Within RPBE//rev-vdW-DF2, the reaction CH3CH2CH2CH2* → CH3CH2CH2CH* + H* on Ru(0001) (remark: not checked against measurements) is found to have an energy of reaction with all species adsorbed separately of -0.49 eV.